| Crystal | Symmetry | System | Method | Remark | Result |
|---|---|---|---|---|---|
| Sn-doped Σ13 (510)[001] symmetric tilt grain boundary of bcc Mo | - | on Mo sites, solute coverage 1.32 atoms/nm² | LAK + Landauer transport | the same calculation in r2SCAN missed its lab check on pure metals' clean boundaries; may not be converged | change in specific resistance relative to the clean grain boundary 0.218 fΩ m²; resistance-area product 0.843 fΩ m²; ⟨R⟩, average electron reflection probability 50.1 %; Landauer conductance divided by cross-sectional area 0.5945 ×10¹⁵ S/m² |
| diamond cubic silicon | - | V_Si–Li_i complex, N↑ − N↓ equivalent to 2 μB at q = -1 and 1 μB at q = -2 | HSE06 hybrid DFT | the spin is unsure; such values missed their lab check | relaxation energy in charge state -1, from the equilibrium geometry of charge state -2 0.17 eV; Huang–Rhys factor on the q = -1 potential energy surface, starting from the q = -2 structure 7.7; 1D effective phonon energy ħΩ, charge -1, -1/-2 CCD 22 meV; relaxation energy in charge state -2, from the equilibrium geometry of charge state -1 0.17 eV; Huang–Rhys factor on the q = -2 potential energy surface, starting from the q = -1 structure 7.4; 1D effective phonon energy ħΩ, charge -2, -1/-2 CCD 23 meV |
| clean (110) facet of W | - | reaction Mo(PhEt)2 → C16H19Mo* + H* (by C-H scission; Mo(PhEt)2 = bis(ethylbenzene)molybdenum) at a full inhibitor layer of bis(dimethylamino)dimethylsilane (bound by SiMe2(NMe2)2 → SiC4H12N* + C2H6N*; 1.3 per nm²), 1.48 nm² supercell | rev-vdW-DF2//r²SCAN+rVV10 | not checked against measurements; a structure isn't fully relaxed; the inhibitors move aside, over an unknown barrier | apparent barrier (transition state vs. separated reactants) 0.71 eV; shift of the transition-state energy by the inhibitor, inhibited less uninhibited surface, each at its best site 3.96 eV; ΔE_r for forming the adsorbed products from the non-interacting reactants -0.56 eV |
| non-crystalline InGaZnO4 | - | In atom (bonded to 6 O at 2.12 to 2.35 Å), melt-quench model no. 7, without defects | r2SCAN meta-GGA | such values missed their lab check, which had only other elements; a learned potential made the glass | C_Q (e²qQ/h) of ¹¹⁵In 204 MHz; electric-field-gradient (EFG) asymmetry η 0.68 |
| gas-phase reaction PtCl2 → PtCl + Cl | - | - | PBE0-D3(BJ) | spin-orbit coupling is treated only roughly | reactant Pt-Cl distance to the leaving group 2.145 Å; Σ(Wiberg-Mayer bond orders) to the leaving ligand 0.94; reciprocal of the compliance constant of the bond that breaks 319 N/m; Σq_Bader over the atoms of the leaving ligand, reactant state -0.30 e; unrelaxed electronic dissociation energy 368 kJ mol⁻¹ |
| beta-Si3N4 | P63/m | Pt on Si's site, charge -4, Pt relaxed off the site, no free-carrier scattering, averaged over directions | HSE06 (partly with r²SCAN force constants) + T-matrix and Boltzmann transport | the same calculation in r2SCAN missed its lab check on dopants that give free carriers; the defect's scattering is probably a little low; rough, as it's largely extrapolated to long waves; this method makes the pure crystal's conductivity far too high | phonon heat conductivity for 1 × 10²¹ defects per cubic centimeter at 300 K 12.7 W/mK |
| gas-phase reaction Al(CH3CH(CH3)O)(CH3)2 → AlH(CH3)2 + CH3C(CH3)O | - | - | rev-vdW-DF2//PBE0-D3(BJ) | the same calculation in ωB97M-V missed its lab check on main-group barriers; the saddle lies below the separated products | single-step activation enthalpy at 298 K 120.2 kJ mol⁻¹ |
| product complex of the gas-phase ligand exchange SiH3N(CH3)2 + Al(CH3)3 → SiH2(CH3)(N(CH3)2) + AlH(CH3)2 | - | singlet state | ωB97X-D3(BJ) | - | S_rel (298 K, 1 bar, separated reactants as zero) -203.9 J/(mol K); r_N–Al (extra reactant–reactant bond) 2.06 Å; N-Al Mayer bond order (extra bond between the reactants) 0.44; Hirshfeld charge of the first reactant fragment 0.15 e |